Simulation summary

- boron thiophosphate in I222: r2SCAN+rVV10 m*_DOS,e 1.81 m0, smallest principal value of the conduction-band effective mass tensor 0.79 m0, m*_e along the heaviest axis 2.75 m0, energy separation to the next conduction band at the CBM 1.53 eV, hole density-of-states effective mass 2.96 m0, lowest hole effective mass in any crystal direction 0.93 m0
- strontium magnesium nitride (SrMg2N2) in P-3m1: r2SCAN+rVV10 m*_DOS,e 1.04 m0, smallest principal value of the conduction-band effective mass tensor 0.40 m0, m*_e along the heaviest axis 0.83 m0, energy separation to the next conduction band at the CBM 2.21 eV, hole density-of-states effective mass 3.32 m0, lowest hole effective mass in any crystal direction 1.27 m0
- Mg2SbI in R-3m: r2SCAN+rVV10 m*_DOS,e 1.806 m0, smallest principal value of the conduction-band effective mass tensor 0.37 m0, m*_e along the heaviest axis 1.226 m0, energy separation to the next conduction band at the CBM 0.39 eV, hole density-of-states effective mass 2.266 m0, lowest hole effective mass in any crystal direction 0.569 m0
- NaAgO in Cmme: r2SCAN meta-GGA m*_DOS,e 1.177 m0, smallest principal value of the conduction-band effective mass tensor 0.572 m0, m*_e along the heaviest axis 1.651 m0, energy separation to the next conduction band at the CBM 1.62 eV, hole density-of-states effective mass 1.044 m0, lowest hole effective mass in any crystal direction 0.357 m0
- Nb2O3Br3 in C2: r2SCAN+rVV10 m*_DOS,e 2.69 m0, smallest principal value of the conduction-band effective mass tensor 0.35 m0, energy separation to the next conduction band at the CBM 0.30 eV, hole density-of-states effective mass 11.17 m0, lowest hole effective mass in any crystal direction 3.99 m0, hole effective mass in the heaviest direction 40.77 m0
- sulvanite-type copper tantalum selenide: r2SCAN meta-GGA m*_DOS,e 2.657 m0, smallest principal value of the conduction-band effective mass tensor 1.096 m0, m*_e along the heaviest axis 1.096 m0, energy separation to the next conduction band at the CBM 0.67 eV, hole density-of-states effective mass 1.872 m0, lowest hole effective mass in any crystal direction 0.826 m0
- InCl in Cmcm: r2SCAN+rVV10 m*_DOS,e 0.64 m0, smallest principal value of the conduction-band effective mass tensor 0.34 m0, m*_e along the heaviest axis 0.41 m0, energy separation to the next conduction band at the CBM 1.54 eV, hole density-of-states effective mass 0.72 m0, lowest hole effective mass in any crystal direction 0.21 m0
- Ruddlesden-Popper Ba2PbO4 in I4/mmm: r2SCAN+rVV10 m*_DOS,e 0.46 m0, smallest principal value of the conduction-band effective mass tensor 0.43 m0, m*_e along the heaviest axis 0.50 m0, energy separation to the next conduction band at the CBM 3.03 eV, hole density-of-states effective mass 6.59 m0, lowest hole effective mass in any crystal direction 1.96 m0
- Cd7Se6Br2 in P-4m2: r2SCAN+D4 m*_DOS,e 0.15 m0, minimum energy separation to the next conduction band for states near the CBM 0.75 eV, smallest principal value of the conduction-band effective mass tensor 0.14 m0, m*_e along the heaviest axis 0.20 m0, energy separation to the next conduction band at the CBM 0.95 eV, hole density-of-states effective mass 2.13 m0
- AgPbOBr in P4/nmm: r2SCAN+rVV10 m*_DOS,e 0.28 m0, smallest principal value of the conduction-band effective mass tensor 0.28 m0, m*_e along the heaviest axis 0.32 m0, energy separation to the next conduction band at the CBM 1.04 eV, hole density-of-states effective mass 3.40 m0, lowest hole effective mass in any crystal direction 0.64 m0
- BaSb2O4 in P2_1/m: r2SCAN meta-GGA m*_DOS,e 1.77 m0, smallest principal value of the conduction-band effective mass tensor 0.79 m0, m*_e along the heaviest axis 6.22 m0, energy separation to the next conduction band at the CBM 0.46 eV, hole density-of-states effective mass 6.20 m0, lowest hole effective mass in any crystal direction 0.62 m0
- NeP2 in P6_3/mmc: r2SCAN+D4 m*_DOS,e 3.94 m0, minimum energy separation to the next conduction band for states near the CBM 0.00 eV, smallest principal value of the conduction-band effective mass tensor 0.24 m0, m*_e along the heaviest axis 22.77 m0, energy separation to the next conduction band at the CBM 0.04 eV, hole density-of-states effective mass 8.90 m0
- lithium cadmium indium telluride (LiCd2InTe4) in I-42m: r2SCAN+rVV10 m*_DOS,e 0.16 m0, smallest principal value of the conduction-band effective mass tensor 0.16 m0, m*_e along the heaviest axis 0.18 m0, energy separation to the next conduction band at the CBM 1.16 eV, hole density-of-states effective mass 1.74 m0, lowest hole effective mass in any crystal direction 0.65 m0
- Ga3P3Se2S10 in P1: r2SCAN+rVV10 m*_DOS,e 0.96 m0, smallest principal value of the conduction-band effective mass tensor 0.59 m0, m*_e along the heaviest axis 1.27 m0, energy separation to the next conduction band at the CBM 0.81 eV, hole density-of-states effective mass 1.72 m0, lowest hole effective mass in any crystal direction 1.07 m0
- sodium manganese antimonide (NaMnSb) in P4/nmm: r2SCAN+rVV10 m*_DOS,e 2.37 m0, smallest principal value of the conduction-band effective mass tensor 1.16 m0, m*_e along the heaviest axis 1.19 m0, energy separation to the next conduction band at the CBM 0.00 eV, hole density-of-states effective mass 2.29 m0, lowest hole effective mass in any crystal direction 0.42 m0
- hexagonal lithium peroxide in P6_3/mmc: r2SCAN meta-GGA m*_DOS,e 1.37 m0, smallest principal value of the conduction-band effective mass tensor 0.41 m0, m*_e along the heaviest axis 2.62 m0, energy separation to the next conduction band at the CBM 2.43 eV, hole density-of-states effective mass 10.20 m0, lowest hole effective mass in any crystal direction 3.00 m0